First-principles data

| compound | symmetry | expt. | theory | highest polar longitudinal frequency [cm-1] |
|---|---|---|---|---|
| tetragonal Zn$_{2}$SnSiAs$_{4}$ | No. 82 | - | r2SCAN | 384 |
| monoclinic Ca$_{2}$ScSbO$_{6}$ | No. 14 | - | r2SCAN | 752 |
| monoclinic Cu$_{2}$HfS$_{3}$ | No. 11 | - | r2SCAN | 401 |
| Ru2HfSi | Fm-3m | - | r2SCAN | 310 |
| sulvanite (Cu$_{3}$VS$_{4}$) | - | - | r2SCAN | 459 |
| hexagonal ZnO | No. 186 | ZnO (wurtzite, P63mc): zone-centre LO phonon = 580 cm⁻¹ (single crystal, E1, Raman) | r2SCAN | 561 |
| Ca4(CN2)N2 | Pnma | - | r2SCAN | 2087 |
| SiSeS | Ima2 | - | r2SCAN and r2SCAN+rVV10 | 592 |
| ZnIn2Te4 | I-42m | - | r2SCAN and r2SCAN+rVV10 | 196 |
| orthorhombic SrAlO(BO$_{3}$) | No. 56 | - | r2SCAN | 1411 |
| monoclinic K$_{2}$Co(CO$_{3}$)$_{2}$·4H$_{2}$O | No. 14 | - | r2SCAN+U+rVV10 and HSE06 | 3411 |
| CuZnNiF6 | P42nm | - | r2SCAN+U and HSE06 | 553 |
| monoclinic PbV$_{2}$O$_{6}$ | No. 12 | - | r2SCAN and r2SCAN+rVV10 | 1021 |
| trigonal NiGeF$_{6}$ | No. 163 | - | r2SCAN+U and HSE06 | 691 |
| monoclinic Ca$_{2}$VN$_{3}$ | No. 15 | - | r2SCAN | 965 |
| rhombohedral ZnCoF$_{6}$ | No. 148 | - | r2SCAN+U and HSE06 | 702 |